At the r2SCAN+rVV10 level, the reaction [C4H9S]* + Hf(OtBu)4 → OtBu* + [C4H9S]Hf(OtBu)3 (Hf(OtBu)4 = tetrakis(tert-butoxo)hafnium) at a full inhibitor layer of butanethiol (bound by BuSH → C4H9S* + ½ H2; 5.7 per nm²) on bare Ru(0001) (1.57 nm² cell) (remark: not checked against measurements; a surface atom is drawn up, over an unknown barrier; an inhibitor lifts off the surface, over an unknown barrier; from a constrained structure, not a true saddle) shows a transition-state energy referenced to the reactants at infinite separation of 7.49 eV and an activation barrier relative to the adsorbed state of 8.28 eV.

At the rev-vdW-DF2//r2SCAN+rVV10 level, the reaction O-H* + CoCp2 → O-Co(C5H5)* + CpH (CoCp2 = bis(cyclopentadienyl)cobalt) at a full inhibitor layer of bis(dimethylamino)dimethylsilane (bound by SiMe2(NMe2)2 + H* → SiC4H12N* + C2H7N; 0.7 per nm²) on methylated a-SiO<sub>2</sub> (SiOCH model) with 2.8 Si-CH<sub>3</sub> and 1.4 OH per nm² (in-plane cell area 1.45 nm²) (remark: not checked against measurements; from a constrained structure, not a true saddle; one patch of a glass that a learned potential made; the slab may have a lower form) shows a transition-state energy referenced to the reactants at infinite separation of 1.21 eV, an activation barrier relative to the adsorbed state of 1.78 eV and a change in transition-state energy due to the inhibitor (inhibited − uninhibited, most favorable site on each) of 0.63 eV.

According to rev-vdW-DF2//r2SCAN+rVV10, the reaction Zr(NMe2)4 → Zr(NMe2)3* + NMe2* (Zr(NMe2)4 = tetrakis(dimethylamido)zirconium) at a full inhibitor layer of bis(dimethylamino)dimethylsilane (bound by SiMe2(NMe2)2 → SiC4H12N* + C2H6N*; 1.3 per nm²) on clean W(110) surface (in-plane cell area 1.48 nm²) (remark: not checked against measurements; the inhibitors move aside, over an unknown barrier) has a transition-state energy referenced to the reactants at infinite separation of 1.35 eV, an activation barrier relative to the adsorbed state of 2.02 eV and a change in transition-state energy due to the inhibitor (inhibited − uninhibited, most favorable site on each) of 4.51 eV.

According to HSE06-D3(BJ)//r2SCAN+rVV10, the reaction N-H* + MoO2Cl2 → N-MoO2Cl* + HCl at a full inhibitor layer of benzotriazole (bound by benzotriazole + NH2* → C6H4N3* + NH3; 3.4 per nm²), less one molecule per cell, on amorphous Si3N4 with 4.3 NH2 and 4.3 NH per nm² (1.16 nm² cell) (remark: not checked against measurements; its edge-sharing tetrahedra may be unusually reactive; one patch of a glass that a learned potential made; the slab has a lower form) has a transition-state energy referenced to the reactants at infinite separation of 0.12 eV, an activation barrier relative to the adsorbed state of 1.53 eV, a ΔE, separated reactants → adsorbed products of -0.07 eV and a ΔE, separated reactants → separated products of -0.26 eV.

At the r2SCAN+rVV10 level, the reaction O-H* + Hf(NMe2)4 → O-Hf(NMe2)3* + HNMe2 (Hf(NMe2)4 = tetrakis(dimethylamido)hafnium) at a full inhibitor layer of aniline (bound by aniline + OH* → C6H6N* + H2O; 4.2 per nm²) on amorphous HfO2 with 6.7 OH per nm² (1.19 nm² cell) (remark: not checked against measurements; a surface atom is drawn up, over an unknown barrier; an unconfirmed saddle; one patch of a glass that a learned potential made) shows a transition-state energy referenced to the reactants at infinite separation of 1.61 eV, an activation barrier relative to the adsorbed state of 2.33 eV and a change in transition-state energy due to the inhibitor (inhibited − uninhibited, most favorable site on each) of 3.67 eV.

According to HSE06-D3(BJ)//r2SCAN+rVV10, the reaction O-H* + Ru(tmm)(CO)3 → O-Ru(CO)3(tmm·H)* (Ru(tmm)(CO)3 = tricarbonyl(trimethylenemethane)ruthenium) at a full inhibitor layer of acetic acid (bound by AcOH + OH* → C2H3O2* + H2O; 5.4 per nm²) on amorphous Al<sub>2</sub>O<sub>3</sub> film surface with an areal OH density of 7.2/nm² (in-plane cell area 1.11 nm²) (remark: not checked against measurements; a surface atom is drawn up, over an unknown barrier; from a constrained structure, not a true saddle; one patch of a glass that a learned potential made; the reference layer relaxed to a lower form; the slab has a lower form) has a transition-state energy referenced to the reactants at infinite separation of 3.76 eV, an activation barrier relative to the adsorbed state of 4.27 eV and a change in transition-state energy due to the inhibitor (inhibited − uninhibited, most favorable site on each) of 3.10 eV.

According to r2SCAN+rVV10, the reaction [C6H5S]* + Ru(EtCp)2 → EtCp* + [C6H5S]Ru(EtCp) (Ru(EtCp)2 = bis(ethylcyclopentadienyl)ruthenium) at a full inhibitor layer of benzenethiol (bound by PhSH → C6H5S* + ½ H2; 5.4 per nm²), less one molecule per cell, on clean Cu(111) surface (in-plane cell area 1.48 nm²) (remark: not checked against measurements; a higher saddle may lie on the way; an inhibitor lifts off the surface, over an unknown barrier; from a constrained structure, not a true saddle) has a transition-state energy referenced to the reactants at infinite separation of 2.69 eV and an activation barrier relative to the adsorbed state of 3.30 eV.

According to PBE0-D3(BJ) on r2SCAN+rVV10 geometries, the reaction B-C + H2 → B-H + H-C of one molecule with one B-C bond in amorphous SiBCN with 8% H (modelled as Si28B24N54C8H10) (at one 1.55 Å bond picked as typical, with the attacked B bonded to 2 N and 1 C, and the leaving C to 2 B and 2 Si at angles of 99°, 111° and 118° to the bond) (remark: barely checked against measurements; the glass is a bond-switching model; other bonds change too; this glass's gap and easiest reactions may be those of defects; probably about 0.2 eV too low, to judge by coupled cluster on molecules) has a transition-state energy relative to the gas-phase molecule and pristine glass of 1.98 eV and a barrier height from the molecule's lowest-energy configuration adjacent to the bond of 2.14 eV.

At the rev-vdW-DF2//r2SCAN+rVV10 level, the reaction [C4H7O]* + Mo(NtBu)2(NMe2)2 → NMe2* + [C4H7O]Mo(NtBu)2(NMe2)* (Mo(NtBu)2(NMe2)2 = bis(tert-butylimido)bis(dimethylamido)molybdenum) at a full inhibitor layer of butanal (bound by butanal → C4H7O* + ½ H2; 5.6 per nm²) on clean TiN(100) surface (in-plane cell area 1.78 nm²) (remark: not checked against measurements; from a constrained structure, not a true saddle) shows a transition-state energy referenced to the reactants at infinite separation of 5.68 eV.

At the rev-vdW-DF2//r2SCAN+rVV10 level, the reaction Ru(tmm)(CO)3 → Ru(tmm)(CO)2* + CO (Ru(tmm)(CO)3 = tricarbonyl(trimethylenemethane)ruthenium) at a full inhibitor layer of acetylacetone (enol) (bound by Hacac + OH* → C5H7O2* + H2O; 3.0 per nm²), less one molecule per cell, on hydroxylated monoclinic ZrO2(-111), with 4.5 bridging OH per nm² (1.33 nm² cell) (remark: not checked against measurements; a spectator ligand has slipped on or left its metal; the reference layer relaxed to a lower form) shows a transition-state energy referenced to the reactants at infinite separation of 1.61 eV, an activation barrier relative to the adsorbed state of 2.10 eV, a change in transition-state energy due to the inhibitor (inhibited − uninhibited, most favorable site on each) of 0.69 eV, a ΔE, separated reactants → adsorbed products of 1.32 eV and a ΔE, separated reactants → separated products of 1.44 eV.

At the HSE06-D3(BJ)//r2SCAN+rVV10 level, the reaction O-H* + Hf(NMe2)4 → O-Hf(NMe2)3* + HNMe2 (Hf(NMe2)4 = tetrakis(dimethylamido)hafnium) at a full inhibitor layer of ethanol (bound by EtOH + OH* → C2H5O* + H2O; 4.1 per nm²), less one molecule per cell, on amorphous TiO<sub>2</sub> film surface with an areal OH density of 4.1/nm² (in-plane cell area 1.46 nm²) (remark: not checked against measurements; one patch of a glass that a learned potential made) shows a transition-state energy referenced to the reactants at infinite separation of -0.54 eV, an activation barrier relative to the adsorbed state of 1.21 eV, a change in transition-state energy due to the inhibitor (inhibited − uninhibited, most favorable site on each) of 1.79 eV, a ΔE, separated reactants → adsorbed products of -2.35 eV and a ΔE, separated reactants → separated products of -1.67 eV.

At the r2SCAN on r2SCAN+rVV10 geometries level, the reaction Si-N + HF → Si-F + H-N of one molecule with one Si-N bond in amorphous Si<sub>4</sub>O<sub>5</sub>N<sub>2</sub> network (minimum encountered when sampling such bonds) (remark: barely checked against measurements; a learned potential made the glass; probably about 0.2 eV too low, to judge by coupled cluster on molecules; the attacked bond doesn't fully break) shows a transition-state energy relative to the gas-phase molecule and pristine glass of -0.18 eV.

At the RPBE//r2SCAN+rVV10 level, the reaction MoO2Br2 → MoOBr2* + O* on clean Mo(110) surface (in-plane cell area 1.12 nm²) (remark: r2SCAN+rVV10 missed its lab check on barriers; a higher saddle may lie on the way; a structure isn't fully relaxed; an unconfirmed saddle) shows a transition-state energy referenced to the reactants at infinite separation of -2.90 eV.

At the r2SCAN+rVV10 level, the reaction Si-H* + MoO2Cl2 → Si-Cl* + MoHO2Cl on H-capped silicon (100)-(2×1) surface, one H on each atom of the dimers (in-plane cell area 1.18 nm²) (remark: this method missed its lab check on barriers) shows a transition-state energy referenced to the reactants at infinite separation of 0.57 eV.